First-principles data

1. NbMoV4 in I-4m2, tetragonal: HISS density of states within about 0.4 eV of the Fermi level 0.347 states/eV per atom, highest zone-centre vibration of the computed cell 411.5 cm⁻¹, energy of mixing from NbV2 and MoV2 in the Fd-3m structure -56.25 meV/atom
2. MnGa2In6 in P-62m, hexagonal: MACE-MPA-0 (machine-learned potential) (remark: doubtful: it relaxed to a cell whose proportions differ from the given one's by over 8%) lowest optical phonon at the zone centre (negative if imaginary) 34.85 cm⁻¹